1. rhombohedral Au₂Cu₃ [R3̄m], (0001) slab, film thickness 14.3 Å: r2SCAN mean distance to the nearest neighbour 2.517 Å, distance between the film's outermost nuclei 13.22 Å, shortest distance between two atoms 2.432 Å